DFT results

| crystal | space group | system | functional | specific surface energy [J/m2] |
|---|---|---|---|---|
| trigonal WSi3C4 | No. 156 | (11-20) slab, 7.8 Å film | PET-MAD-S 1.6 (machine-learned potential) | 2.61 |